Computed values

When ordered Hf₀.₅Zr₀.₅ (space group P-6m2) is calculated with PBEsol (remark: without LO-TO splitting), the highest zone-center phonon frequency is 135 cm-1.
When ordered Mg₀.₅Zn₀.₅O (space group R3m) ((10-10) in-plane biaxial strain of -2%) is calculated with PBE (remark: without LO-TO splitting), the highest zone-center phonon frequency is 544 cm-1.
We ran MACE-MPA-0 (machine-learned potential) on Sr2ZrRuO6 (space group I4/m) (remark: without LO-TO splitting) and found that its highest zone-center phonon frequency is 720 cm-1.
When YTlBr₄ (space group Cmmm) is calculated with PET-OMAD-S (machine-learned potential) (remark: without LO-TO splitting), the highest zone-center phonon frequency is 196 cm-1.
When ordered Ga₀.₈In₀.₂N (space group R-3m) is calculated with PET-OMat-S (machine-learned potential) (remark: without LO-TO splitting), the highest zone-center phonon frequency is 590 cm-1.
We ran PBE+D3(BJ) on Al₂AsN (space group P4/mmm) (remark: without LO-TO splitting) and found that its highest zone-center phonon frequency is 490 cm-1.
We ran PBE+D3(BJ) on CdI2-type MgBr₂ ((0001) in-plane biaxial strain of +1%) (remark: without LO-TO splitting) and found that its highest zone-center phonon frequency is 296 cm-1.
When NbV (space group Pm-3m) (same cell size and shape as NbW) is calculated with rVV10 (remark: without LO-TO splitting), the highest zone-center phonon frequency is 208 cm-1.
When Mo2PtAg (space group Pmm2) is calculated with PET-OMat-S (machine-learned potential) (remark: without LO-TO splitting), the highest zone-center phonon frequency is 222 cm-1.
When Cs₂SnBrI₅ (space group I4mm) is calculated with LDA (remark: without LO-TO splitting), the highest zone-center phonon frequency is 185 cm-1.
We ran PET-MAD-S 1.6 (machine-learned potential) on cubic perovskite SrZrO₃ (at 3 GPa) (remark: without LO-TO splitting) and found that its highest zone-center phonon frequency is 583 cm-1.
We ran PBE on Na₄NBr (space group P-6m2) (same cell size and shape as Na₄NCl) (remark: without LO-TO splitting) and found that its highest zone-center phonon frequency is 335 cm-1.
We ran PET-MAD-S 1.6 (machine-learned potential) on CdSnSeTe (space group P4/mmm) (remark: without LO-TO splitting) and found that its highest zone-center phonon frequency is 108 cm-1.
We ran r2SCAN on CuAu-ordered GaSb₀.₅As₀.₅ ((100) in-plane biaxial strain of +0.75%) (remark: without LO-TO splitting) and found that its highest zone-center phonon frequency is 242 cm-1.
We ran r2SCAN on MgTaNbO₆ (space group P-42₁m) (uniaxial strain ε = -2.4% along [001]) (remark: without LO-TO splitting) and found that its highest zone-center phonon frequency is 886 cm-1.
We ran PBEsol on L10 PtPd ((001) in-plane biaxial strain of -0.5%) (remark: without LO-TO splitting) and found that its highest zone-center phonon frequency is 216 cm-1.
When MnFeNi₆ (space group P4/mmm) is calculated with PET-OMat-S (machine-learned potential) (remark: without LO-TO splitting), the highest zone-center phonon frequency is 283 cm-1.
We ran MACE-MPA-0+D3(BJ) (machine-learned potential) on Lu₄S₅O (space group Cm) (remark: without LO-TO splitting) and found that its highest zone-center phonon frequency is 528 cm-1.
We ran PET-OMat-S (machine-learned potential) on MnPt3Ni2 (space group P2/m) (remark: without LO-TO splitting) and found that its highest zone-center phonon frequency is 260 cm-1.
We ran CHGNet 0.3.0 (machine-learned potential) on HfTi2VO8 (space group Cmmm) (remark: without LO-TO splitting) and found that its highest zone-center phonon frequency is 792 cm-1.
When CaTaCo₅Ni₅ (space group Cmm2) is calculated with MACE-MPA-0 (machine-learned potential) (remark: without LO-TO splitting), the highest zone-center phonon frequency is 344 cm-1.
When NbHfSiGe (space group Pmmm) is calculated with PET-MAD-S 1.6 (machine-learned potential) (remark: without LO-TO splitting), the highest zone-center phonon frequency is 342 cm-1.
We ran PW91 on ordered Sc₀.₅In₀.₅N (space group P4/mmm) (uniaxial strain ε = -2% along [110]) (remark: without LO-TO splitting) and found that its highest zone-center phonon frequency is 484 cm-1.
We ran MACE-MPA-0 (machine-learned potential) on VTaNbC₃ (space group P3m1) (remark: without LO-TO splitting) and found that its highest zone-center phonon frequency is 638 cm-1.